| formula | space group | system | theory | result |
|---|---|---|---|---|
| WCo4Au4 | #8 | - | DFT-PBEsol | density of states N(E) averaged over approximately EF ± 0.2 eV 0.964 states/eV per atom; spin polarisation in the vicinity of the Fermi level -42.06 %; largest on-site spin moment 1.636 Bohr magnetons |
| Cs2PbZn2S4 | #12 | - | revPBE0 | optical absorption threshold at 10 per micron 4.451 eV; reflectance R at λ = 589 nm 15.32 %; optical constant n at 589 nm 2.286; extinction coefficient at 589 nm 0.000; optical constant n at 193 nm 2.294; extinction coefficient at 193 nm 1.528 |
| CdMg3O4 | Pmm2 | - | HSE03 | calculated bandgap energy 3.0 eV |
| YPd2Mg3 | #191 | - | DFT-PBEsol | lowest zone-centre optic mode frequency (negative when imaginary) 57.51 cm-1 |
| Sc2InGaO6 | #146 | +1.5% uniaxial strain along [11-20] | mBJ | electron band mass 0.55 m₀ |
| Zr2Ta3NbN2 | #99 | +1.6% biaxial strain in the (001) plane | DFT-PBEsol | calculated bandgap energy 0.0 eV |
| Ta3Ni2 | #139 | - | MACE-MPA-0 (machine-learned potential) | E_f -0.2 eV/atom |
| Sc3Ir2Zn | #123 | on the lattice of Sc3Co2Zn | DFT-HSE06 | calculated bandgap energy 0.0 eV |
| Pb3ZnTaNbO9 | #156 | - | DFT-HSE06 | average volume per atom 13 Å³ per atom |
| CoCuAs | #129 | - | PBEsol+DMFT | largest paramagnetic-state d-shell local moment at long times 0.248 Bohr magnetons; largest instantaneous d-electron local moment 1.405 Bohr magnetons; quasiparticle mass enhancement 1.353 |
| InAlP2 | #156 | - | GFN1-xTB (tight binding) | average volume per atom 24 Å³ per atom |
| HfSc2Pt2Ag3 | #38 | at 10 GPa | DFT-r2SCAN | density of states N(E) averaged over approximately EF ± 0.2 eV 0.503 states/eV per atom |